DFT results

a-SiO2 (4.1 OH/nm²), reaction O-H* + SiH2(NEt2)2 → O-SiH2(NEt2)* + HNEt2 (SiH2(NEt2)2 = bis(diethylamino)silane) at a full inhibitor layer of (dimethylamino)trimethylsilane (bound by SiMe3(NMe2) + H* → SiC3H9* + C2H7N; 2.8 per nm²), less one molecule per cell,, simulation cell cross-section 1.45 nm² | ωB97M-V//r²SCAN+rVV10 (remark: not checked against measurements; one patch of a glass that a learned potential made; the slab has a lower form) | transition-state energy (relative to the separated reactants) -0.25 eV | activation barrier (from the adsorbed state) 0.57 eV | shift of the transition-state energy by the inhibitor (inhibited less uninhibited surface, each at its best site) 0.67 eV | reaction energy (from the separated reactants to the adsorbed products) -1.20 eV | reaction energy (from the separated reactants to the separated products) -0.71 eV
clean Ru(0001) surface, reaction [C2H5O]* + Ru(tmm)(CO)3 → [C2H5O]Ru(tmm)(CO)2* + CO (Ru(tmm)(CO)3 = tricarbonyl(trimethylenemethane)ruthenium) at a full inhibitor layer of ethanol (bound by EtOH → C2H5O* + ½ H2; 5.7 per nm²), simulation cell cross-section 1.57 nm² | optB88-vdW//r²SCAN+rVV10 (remark: not checked against measurements; from a constrained structure, not a true saddle) | transition-state energy (relative to the separated reactants) 3.25 eV | activation barrier (from the adsorbed state) 3.82 eV
a-HfO2 (6.7 OH/nm²), reaction [C5H13O2Si]* + Ru(tmm)(CO)3 → [C5H13O2Si]Ru(tmm)(CO)2* + CO (Ru(tmm)(CO)3 = tricarbonyl(trimethylenemethane)ruthenium) at a full inhibitor layer of trimethoxy(propyl)silane (bound by Si(nPr)(OMe)3 + H* → SiC5H13O2* + CH4O; 2.5 per nm²), less one molecule per cell,, simulation cell cross-section 1.19 nm² | r²SCAN+rVV10 (remark: not checked against measurements; an unconfirmed saddle; one patch of a glass that a learned potential made) | transition-state energy (relative to the separated reactants) 1.15 eV | activation barrier (from the adsorbed state) 1.85 eV
amorphous Ta2O5 with 4.7 OH per nm², reaction O-[C3H9Si]* + Hf(NMe2)4 → O-Hf(NMe2)3* + [C3H9Si]NMe2 (Hf(NMe2)4 = tetrakis(dimethylamido)hafnium) at a full inhibitor layer of (dimethylamino)trimethylsilane (bound by SiMe3(NMe2) + H* → SiC3H9* + C2H7N; 3.9 per nm²), 1.27 nm² cell | r²SCAN+rVV10 (remark: not checked against measurements; from a constrained structure, not a true saddle; one patch of a glass that a learned potential made; the slab has a lower form) | transition-state energy (relative to the separated reactants) 2.40 eV | activation barrier (from the adsorbed state) 3.09 eV
hydrogenated amorphous silicon carbon nitride (SiCN:H) with 39 at.% H (model composition Si36N22C28H54), reaction Si-C + HCl → Si-Cl + H-C of one molecule with one Si-C bond, one representative site, d(Si–C) = 1.87 Å, attacked Si bound to 1 N + 3 C, leaving C to 2 H + 2 Si, ∠Si–C–X = 105°, 113°, 117° | rev-vdW-DF2 on r²SCAN+rVV10 geometries (remark: barely checked against measurements; the glass is a bond-switching model; probably about 0.2 eV too low, to judge by coupled cluster on molecules; the highest of 2 saddles) | transition-state energy (relative to the free gas and the empty glass) 1.77 eV | activation barrier (from the molecule's lowest state beside the bond) 2.12 eV
amorphous Si3N4 with 4.3 NH2 and 4.3 NH per nm², carrying the product of Mo(C6H6)2 → Mo(C6H6)* + C6H6, reaction Mo(C6H6)* + H2 → Mo(H2)* + C6H6 (with the co-reactant's H-H bond parted), simulation cell cross-section 1.16 nm² | rev-vdW-DF2//r²SCAN+rVV10 (remark: not checked against measurements; a higher saddle may lie on the way; a lower path may exist; a structure isn't fully relaxed; its edge-sharing tetrahedra may be unusually reactive; its electronic state is in doubt; one patch of a glass that a learned potential made; the precursor's own reaction is doubtful; the products lie above the transition state; the saddle may be that of another motion; the slab has a lower form) | transition-state energy (relative to the separated reactants) 1.90 eV
a-Al2O3 (7.2 OH/nm²), reaction [C4H12NSi]* + Mo(cht)(CO)3 → [C4H12NSi]Mo(cht)(CO)2* + CO (Mo(cht)(CO)3 = tricarbonyl(cycloheptatriene)molybdenum) at a full inhibitor layer of bis(dimethylamino)dimethylsilane (bound by SiMe2(NMe2)2 + H* → SiC4H12N* + C2H7N; 1.8 per nm²), simulation cell cross-section 1.11 nm² | HSE06-D3(BJ)//r²SCAN+rVV10 (remark: not checked against measurements; a spectator ligand has slipped on or left its metal; an unconfirmed saddle; one patch of a glass that a learned potential made; the slab has a lower form) | transition-state energy (relative to the separated reactants) 1.10 eV | activation barrier (from the adsorbed state) 1.82 eV
OSG (SiCOH) with one methyl group per Si atom (modeled as Si22C22O33H66), reaction Si-CH3 + HCl → Si-Cl + CH4 of one molecule with one Si-CH3 bond, one representative site, d(Si–C) = 1.84 Å, attacked Si bound to 3 O + 1 C, leaving C to 3 H + 1 Si, ∠Si–C–X = 111°, 111°, 111° | r²SCAN+rVV10 (remark: barely checked against measurements; the glass is a bond-switching model; probably about 0.2 eV too low, to judge by coupled cluster on molecules) | transition-state energy (relative to the free gas and the empty glass) 1.60 eV | activation barrier (from the molecule's lowest state beside the bond) 2.09 eV